First-principles data

compound  symmetry  case  theory  remark  result
β-Ga2O3  C2/m  Be on Ga's site, on the 4i site with 4 O neighbours at a mean 1.85 Å, with the pure elements as reservoirs  rev-vdW-DF2 with HSE06 band edges  not checked against measurements  ΔHf (EF = E_VBM + Eg/2) -0.20 eV; defect charge state q (EF at midgap) -1 e
bare W(110) surface  -  (cyclopentadienyl)trimethoxohafnium adsorbed on a full inhibitor layer of acetylacetone (enol) (bound by Hacac → C5H7O2* + ½ H2; 2.7 per nm²), less one molecule per cell,, slab cell with a surface area of 1.48 nm²  r2SCAN+rVV10  not checked against measurements  E_ads of the molecule (negative = bound) -2.23 eV
CdF2(111)  -  reaction Cd(CH3)2* → Cd vacancy + Cd(CH3)2(g) at a top Cd atom (originally bonded to 7 F), 1.50 nm² cell  RPBE//r2SCAN+rVV10  not checked against measurements; a state may be metastable  desorption energy of the volatile etch product -0.90 eV
alpha-quartz SiO2  -  carbon in an interstitial position, charge +1, spin 1/2, about C1 symmetry, nucleus: O with 2 Si at 1.58 to 1.64 Å, 3.87 Å from the atom with the most spin  HSE06 hybrid DFT  a lower, rearranged state exists  isotropic hyperfine interaction with the oxygen-17 nucleus -11.6 MHz; anisotropic ¹⁷O hyperfine coupling constant b (A∥ = a + 2b) -4.67 MHz; ¹⁷O quadrupolar coupling constant CQ -5.10 MHz; η_EFG 0.13; ∫(ρ↑ − ρ↓) dV over the atom's Voronoi cell 0.025 electrons; Ns↑ − Ns↓ in the atom's PAW sphere 0.001 electrons
the gas-phase oxidative addition Pt(CH3)2(cod) + SiH2Cl2 → PtH(SiHCl2)(CH3)2(cod)  -  cod: 1,5-cyclooctadiene  transition-state theory with Eckart tunneling on PW6B95-D3(BJ)//ωB97X-D3(BJ)  the same calculation in ωB97M-V missed its lab check on rates; may be far slower at low pressure  common logarithm of the high-pressure limiting rate coefficient in cm³ molecule⁻¹ s⁻¹ at 100 °C -23.0; common logarithm of the high-pressure limiting rate coefficient in cm³ molecule⁻¹ s⁻¹ at 200 °C -21.6; common logarithm of the high-pressure limiting rate coefficient in cm³ molecule⁻¹ s⁻¹ at 300 °C -20.6; common logarithm of the high-pressure limiting rate coefficient in cm³ molecule⁻¹ s⁻¹ at 400 °C -19.9
InGaZnO4  P2/m, No. 10  substitutional rhenium on the gallium site, Ga and Zn ordered in rows, charge +3, spin 1/2, about Cs symmetry, nucleus: Re with 5 O at 1.79 to 2.08 Å, part of the defect and with the most spin  r2SCAN on HSE06 geometries  -  ∫(ρ↑ − ρ↓) dV over the atom's Voronoi cell 0.663 electrons
single Ti adatom on freestanding graphene with one C vacancy, lattice expanded 2% in both in-plane directions  -  at the saddle point for penetration through the sheet  r2SCAN+rVV10  -  distance from the sheet's mid-plane 0.13 Å; Ti Bader charge 1.77 e; Hirshfeld spin moment of Ti 0.00 μ_B; N↑ − N↓ 0 μ_B; nearest-neighbour Ti–C distance 1.83 Å; energy cost of deforming the sheet 2.29 eV
bare Si(100), with buckled dimers (p(2×2))  -  reaction PH2(tBu) → PH2* + tBu* (PH2(tBu) = (tert-butyl)phosphine), 1.18 nm² cell  rev-vdW-DF2//r2SCAN+rVV10  r2SCAN+rVV10 missed its lab check on barriers; a higher saddle may lie on the way; a lower path may exist  barrier height measured from the adsorbed state 1.46 eV; apparent activation energy relative to the separated reactants -0.15 eV
the gas-phase dissociative electron attachment e⁻ + GeF3Br → GeF2Br⁻ + F  -  -  PBE0-D3(BJ)//ωB97X-D3(BJ)  not checked against measurements  thermochemical threshold at 0 K 1.27 eV
polar orthorhombic HfO2 with Ce substituting for 37.5% of the cations  -  unstressed, one Hf20Ce12O64 SQS, uniform polarization inversion, SA-type oxygen displacement across the cation planes, Pbcm structure on the path  r2SCAN+rVV10  the polar phase is strongly distorted  anion switching displacement relative to the cations (mean) 0.947 Å; path-averaged effective charge of an anion -2.02 e
pristine Al(111)  -  C atom (bonded to 3 H and O) of intact adsorbed MeOH, adsorbed at a surface density of 0.91 × 10¹⁴ per cm²  r2SCAN+rVV10  -  d(C–H) 1.09 Å; d(C–O) 1.45 Å; height h above the top non-H atom of the adsorbate-free slab 3.2 Å
gaseous 2-dimethylaminoethanol (Hdmae)  -  N atom (bonded to 3 C), isolated molecular species  PBEsol ΔSCF on r2SCAN+rVV10 geometries  -  N 1s BE (vs. E_vac, one-point calibration to experiment) 405.18 eV; N 1s chemical shift referenced to the nitrogen atom bonded to 3 H in the free NH3 molecule -0.34 eV